At the SevenNet-l3i5 (machine-learned potential) level, the ordered Hf$_{0.5}$Ti$_{1.5}$CN(110) surface (P4mm, #99) (6.5-Å-thick slab) shows an E$_{surf}$ of 1.61 J/m2.
According to PBEsol, the Ti$_{3}$TaIn$_{2}$C$_{2}$(11$\bar{2}$0) surface (P3m1, #156) (6.2-Å-thick slab) has an E$_{surf}$ of 2.49 J/m2.
According to r²SCAN+SOC, the (001) surface of PtAg2 (P2/m) (12.3 Å film) has an E$_{surf}$ of 1.27 J/m2.
According to LDA, the SrLaIn(11$\bar{2}$0) surface (P6$_{3}$/mmc, #194) (11.2-Å-thick slab) (remark: doubtful: it includes the strain energy of another functional's geometry) has an E$_{surf}$ of 0.87 J/m2.
At the r²SCAN level, the ordered Cd$_{0.6}$Hg$_{0.4}$S$_{0.6}$Se$_{0.4}$(100) surface (C2, #5) (14.1-Å-thick slab) shows an E$_{surf}$ of 0.54 J/m2.
According to r²SCAN, the (100) surface of TiV3 (P4/nmm) (6.0 Å film) has an E$_{surf}$ of 2.45 J/m2.
At the HSE06 level, the SrMgAg(100) surface (Pnma, #62) (7.7-Å-thick slab) (remark: doubtful: it includes the strain energy of another functional's geometry) shows an E$_{surf}$ of 0.64 J/m2.
At the PET-MAD-S 1.6 (machine-learned potential) level, the ordered YTe$_{0.5}$Se$_{0.5}$(11$\bar{2}$0) surface (P6$_{3}$/mmc, #194) (6.1-Å-thick slab) shows an E$_{surf}$ of 0.89 J/m2.
At the HSE06 level, the Sc$_{4}$ZrAg$_{5}$(110) surface (P4/mmm, #123) (9.5-Å-thick slab) (remark: doubtful: it includes the strain energy of another functional's geometry) shows an E$_{surf}$ of 1.25 J/m2.
At the PBEsol level, the Sc$_{5}$IrZn$_{4}$(110) surface (P4/mmm, #123) (9.3-Å-thick slab) shows an E$_{surf}$ of 1.47 J/m2.
According to HSE06, the (110) surface of VRuRhZn (F-43m) (4.2 Å film) (remark: doubtful: it includes the strain energy of another functional's geometry) has an E$_{surf}$ of 2.35 J/m2.
According to r²SCAN, the AlB2-type zirconium diboride(10$\bar{1}$1) surface (8.6-Å-thick slab) has an E$_{surf}$ of 2.93 J/m2.
According to LDA, the BaRhCu$_{2}$(11$\bar{2}$0) surface (R3m, #160) (8.6-Å-thick slab) (remark: doubtful: it includes the strain energy of another functional's geometry) has an E$_{surf}$ of 1.16 J/m2.
At the r²SCAN level, the IrRhZnAl(110) surface (F$\bar{4}$3m, #216) (6.3-Å-thick slab) shows an E$_{surf}$ of 2.21 J/m2.
At the SevenNet-0 (machine-learned potential) level, the copper bismuth oxide(100) surface (I4/mmm, #139) (7.8-Å-thick slab) shows an E$_{surf}$ of 0.52 J/m2.
According to optPBE-vdW, the (100) surface of Nb8Mn (I4/mmm) (9.7 Å film) (remark: doubtful: it includes the strain energy of another functional's geometry) has an E$_{surf}$ of 2.43 J/m2.
At the LDA level, the (110) surface of ZrRuCoGa (F-43m) (4.3 Å film) (remark: doubtful: it includes the strain energy of another functional's geometry) shows an E$_{surf}$ of 2.11 J/m2.
At the SevenNet-l3i5 (machine-learned potential) level, the wolframite-type gallium niobate(010) surface (5.6-Å-thick slab) (remark: doubtful: the cells may differ in a second way, such as a distortion that only some of them made, so their differences needn't come from the stated change) shows an E$_{surf}$ of 0.45 J/m2.
According to r²SCAN+D3(BJ)-ATM, the (010) surface of YHOS (P21/m) (9.7 Å film) has an E$_{surf}$ of 0.92 J/m2.
At the PET-OMat-S (machine-learned potential) level, the CaTaGe(101) surface (P4/nmm, #129) (14.3-Å-thick slab) shows an E$_{surf}$ of 1.45 J/m2.
At the r²SCAN level, the Ni$_{2}$ZrGe$_{2}$(100) surface (I4/mmm, #139) (5.7-Å-thick slab) shows an E$_{surf}$ of 1.97 J/m2.
At the PBEsol level, the (100) surface of Ag2GeS2Se (Cmc21) (17.7 Å film) shows an E$_{surf}$ of 0.19 J/m2.
At the r²SCAN+rVV10 level, the double perovskite La$_{2}$NiTiO$_{6}$(010) surface (5.5-Å-thick slab) shows an E$_{surf}$ of 1.43 J/m2.
According to HSE06, the (010) surface of Sr3Zn2Sn4 (C2/m) (9.3 Å film) (remark: doubtful: it includes the strain energy of another functional's geometry) has an E$_{surf}$ of 0.65 J/m2.